Computed values

1. SiH2F2* dissociation to SiHF2* + H* at the (111) surface of iridium: harmonic transition-state theory on RPBE//rev-vdW-DF2 (remark: it probably has a faster way to split; no saddle, as the path falls straight to the products; a reactant or product has no intact minimum) base-10 logarithm of the per-site reverse rate constant in s⁻¹ at 300 °C and unit coverages 7.6
2. reaction HCl* → Cl* + H* on Ni/Si-terminated NiSi(111) precovered with 3.5 Cl per nm², 1.16 nm² cell: harmonic transition-state theory on rev-vdW-DF2 (remark: this method missed its lab check on clean surfaces' barriers; the layer rearranges into a higher form than its reference, and a lower one may exist) base-10 logarithm of the per-site reverse rate constant in s⁻¹ at 300 °C and unit coverages 3.4